DFT results

reaction Al(acac)(CH3)2* → Al(acac)(CH3)* + CH3* on Co(0001), acac: acetylacetonate by harmonic transition-state theory on RPBE//rev-vdW-DF2 (remark: no saddle, as the path falls straight to the products; the reactant is unbound in this method, so this means little) → log10 of the forward rate coefficient in s⁻¹ at 200 °C 11.6, log10 of the forward rate coefficient in s⁻¹ at 300 °C 11.8, log10 of the forward rate coefficient in s⁻¹ at 400 °C 11.9
SiO2(101) (α-cristobalite, single SiOH: 4.9 nm⁻²), F atom (bonded to Ta; F-Ta 1.84 Å) of intact adsorbed TaF5, at a coverage of 0.61/nm² by r2SCAN ΔSCF on r2SCAN+rVV10 geometries (remark: its lab check passed, but had no case like this) → BE(F 1s) relative to E_vac of the surface prior to adsorption (single-line experimental calibration) 692.31 eV
In-Ga-Zn oxide (amorphous, 2:2:1 metal atomic ratio), In atom (bonded to 6 O; 3.43 Å from the defect) at interstitial H (charge +1; as a hydroxyl; nearest metals In at 2.6 Å, Ga at 2.6 Å, In at 2.7 Å, Ga at 2.7 Å and Ga at 3.0 Å) by HSE06 on r2SCAN geometries (remark: such values missed their lab check, which had only other elements; a learned potential made the glass) → ¹¹⁵In C_Q -147 MHz
TiN(001)/m-HfO2(010)/TiN(001) stack with 3.7 extra O atoms per nm², O atom (bonded to 1 Nb at 1.94 Å and 2 Hf at 2.05 to 2.24 Å; bonded to the added Nb; 4.3 Å into the monoclinic HfO2(010) from the electrode's outer plane) at Nb on Hf's site (2.9 Å into the monoclinic HfO2(010) from the electrode's outer plane) in a stack by LAK ΔSCF on r2SCAN geometries (remark: atoms' shifts narrowly missed their lab check; one small model of the interface; the shift's zero is unsure by a few tenths of an eV) → O 1s binding energy minus its mean over atoms 3 to 5.5 Å from the metal in monoclinic HfO2(010) without the defect -0.36 eV
pristine monoclinic ZrO2(001), surface Zr atom (bonded to 5 O; 0.9 Å below the surface's top heavy atom; one of 4 alike) by r2SCAN on r2SCAN+rVV10 geometries (remark: the surface is metastable, as it has a lower form) → ground-state q_Bader(Zr) 2.58 e, final-state partial charge on Zr from Bader analysis, including the charge of the core hole 2.62 e
Zn_Sn defect in a free-standing 1T-SnSe2 monolayer by r2SCAN+rVV10 with spin–orbit coupling (remark: one charge is never the lowest in HSE06 (negative U); such values missed their lab check) → transition level ε(0/-1) measured from the VBM 1.05 eV, transition level ε(0/-1) measured down from the CBM 0.02 eV, defect level ε(0/-1) with respect to the vacuum level -5.24 eV, transition level ε(-1/-2) measured from the VBM 1.27 eV, transition level ε(-1/-2) measured down from the CBM -0.19 eV, defect level ε(-1/-2) with respect to the vacuum level -5.03 eV
alpha-Al2O3 (R-3c), C on Al's site next to a vacancy of Al, charge 0, spin 1, about C1 symmetry, nucleus: O with 3 Al at 1.87 to 1.94 Å, 5.09 Å from the atom with the most spin by HSE06 (remark: the ground state is unsure) → isotropic part of the ¹⁷O hyperfine tensor -25.6 MHz, ¹⁷O axial hyperfine parameter b with A∥ = a + 2b -60.9 MHz, electric quadrupole interaction constant eQV_zz/h of O-17 -13.1 MHz, asymmetry parameter η 0.19, spin-up minus spin-down electron count in the atom's Voronoi cell 0.784 electrons, s-projected spin magnetization within the atom's PAW sphere 0.012 electrons
Ir(C2H4)2(acac)/Ir(111), acac: acetylacetonate by detailed balance with unit sticking on optB88-vdW//rev-vdW-DF2 (remark: the same calculation in rev-vdW-DF2 missed its lab check on binding energies) → log10 of the rate constant for desorption in s⁻¹ at 200 °C -6.0, log10 of the rate constant for desorption in s⁻¹ at 300 °C -1.5, log10 of the rate constant for desorption in s⁻¹ at 400 °C 1.7
monoclinic HfO2, V_{O}-Y_{Hf} pair, charge 0, spin 1/2, on the O site with 3 Hf at a mean 2.08 Å, about C1 symmetry, nucleus: O with 2 Hf at 2.02 to 2.04 Å and 1 Y at 2.23 Å, 3.68 Å from the atom with the most spin by DD-PBE0 on HSE06 geometries → isotropic part of the ¹⁷O hyperfine tensor -6.44 MHz, ¹⁷O axial hyperfine parameter b with A∥ = a + 2b -1.86 MHz, electric quadrupole interaction constant eQV_zz/h of O-17 1.36 MHz, spin-up minus spin-down electron count in the atom's Voronoi cell 0.029 electrons
amorphous In-Ga-Zn oxide (In:Ga:Zn = 10:1:1), O atom (bonded to 3 In and 1 Ga; 2.89 Å from the defect) at interstitial H (charge +1; as a hydroxyl; nearest metals In at 2.6 Å, In at 2.7 Å, In at 2.8 Å, Ga at 3.0 Å and In at 3.2 Å) by r2SCAN (remark: not checked against measurements; a learned potential made the glass; without the cell's charged background, about 0.2 eV higher per unit of positive charge; with the core hole its sign may differ) → O 1s XPS binding energy shift (initial-state approximation) referenced to the mean of all O sites in the defect-free film 0.56 eV, initial-state chemical shift of the O 1s XPS binding energy from the same atom's defect-free value 0.14 eV
In-Ga-O in the amorphous phase (In:Ga at. ratio 2:1), O atom (bonded to 2 In and 1 Ga; 3.03 Å from the defect) at an O vacancy (charge 0; the missing O was bonded to 2 In and 1 Ga; nearest metals In at 1.7 Å, In at 1.7 Å, Ga at 2.6 Å, Ga at 3.1 Å and Ga at 3.3 Å) by LAK on r2SCAN geometries (remark: such values missed their lab check; a learned potential made the glass; it may ionize in a larger cell) → C_Q(¹⁷O) 4.94 MHz
Rh_n cluster (n = 3) on Si(100)-(2×1) precovered with one NH2 + H pair per dimer, all NH2 on a single side of the dimer row, energetically lowest form found, including reactive binding to the surface by PBEsol (remark: the same calculation in r2SCAN+rVV10 missed its lab check; may include a change of the surface itself; an atom lies within the surface; it reacts with the surface, and a lower structure may well be missing) → binding energy per atom relative to isolated adatoms (positive = bound) 0.59 eV, formation energy per atom with respect to bulk metal 0.08 eV, cluster binding energy per atom with respect to atoms in vacuum (> 0 if bound) 6.60 eV
isolated neutral Mg–Mg diatomic system, best candidate found for the electronic ground state by scalar-relativistic r2SCAN → excitation energy from the lowest to the next electron configuration found at 2 Å 0.24 eV, excitation energy from the lowest to the next electron configuration found at 2.2 Å 0.09 eV, excitation energy from the lowest to the next electron configuration found at 2.4 Å 0.39 eV, excitation energy from the lowest to the next electron configuration found at 2.6 Å 0.67 eV, excitation energy from the lowest to the next electron configuration found at 2.8 Å 0.93 eV
aqueous Ge-Si scission with F⁻ as the etching species (GeH(OH)2-SiH3 cluster for SiGe), microsolvated by 3 extra waters, 1 mol/L etchant, direct reaction without forming an adduct, not the most favorable path found by LC-ωPBE-D3(BJ)/SMD//B3LYP-D4 (remark: this method missed its lab check; ωB97M-V's barriers for Ge and SiGe are far above those from measured etch rates) → Gibbs free energy barrier at 25 °C (largest rise from the reactants or any preceding minimum) 154.0 kJ/mol
gas-phase reaction SiHCl3 + NH3 → SiCl3(NH2) + H2 by ωB97M-V//PBE0-D3(BJ) → heat of reaction at 298 K (ΔH, negative if exothermic) -60.1 kJ/mol, Gibbs free energy of reaction at 298 K and 1 bar -55 kJ/mol, Gibbs free energy of reaction at 500 K and 1 bar -52 kJ/mol, Gibbs free energy of reaction at 700 K and 1 bar -51 kJ/mol
bare W(110), reaction [C5H4N]* + Mo(CO)6 → [C5H4N]Mo(CO)5* + CO at a full inhibitor layer of pyridine (bound by pyridine → C5H4N* + ½ H2; 4.7 per nm²), less one molecule per cell,, 1.48 nm² cell by r2SCAN+rVV10 (remark: not checked against measurements; from a constrained structure, not a true saddle; other bonds change too; the top may be a constrained point on the way into the layer) → transition-state energy relative to the separated reactants 0.50 eV